1. perovskite BaTiO3 with 3 Zr for Ti in 8 formula units, one quasi-random cell, stress-free: DFT-LDA (remark: not checked against measurements) E_form from 0.625 perovskite-type BaTiO₃ and 0.375 perovskite-type BaZrO₃ 46.9 meV per formula unit